Simulation summary

BEEF-vdW on rescaled rev-vdW-DF2 geometries predicts that Mo/Si-terminated tetragonal MoSi2(110) with one Mo atom at 0.1 Å depth replaced by Zn (remark: the same calculation in rev-vdW-DF2 missed its lab check on pure metals) has a substitution energy (Zn taken from solid Zn, Mo returned to solid Mo) of 0.97 eV and a segregation energy (from the like site 4.6 Å deep, negative if this site is favored) of -2.83 eV.
r2SCAN+rVV10 on rescaled rev-vdW-DF2 geometries gives Ir in place of one Ti atom in the top plane of the Si/Ti-terminated C54-TiSi2(131) surface (axes a < b < c) (remark: the same calculation in rev-vdW-DF2 missed its lab check on pure metals) a substitution energy (Ir taken from solid Ir, Ti returned to solid Ti) of -0.76 eV and a segregation energy (from the like site 4.6 Å deep, negative if this site is favored) of -1.23 eV.
BEEF-vdW on rescaled rev-vdW-DF2 geometries predicts that Cu substituting for one Al atom in the outermost atomic layer of Al-terminated NiAl(100) (remark: the same calculation in rev-vdW-DF2 missed its lab check on pure metals; the clean slab may be magnetic) has a substitution energy (Cu taken from solid Cu, Al returned to solid Al) of 0.14 eV.